DFT results

rSCAN predicts that PdPtGe₂ [Pmn2₁, orthorhombic] (remark: doubtful: it includes the strain energy of another functional's geometry) has an energy of mixing ΔE_mix (reference states: PtGe and PdGe, both in space group Pnma) of -13.63 meV per atom.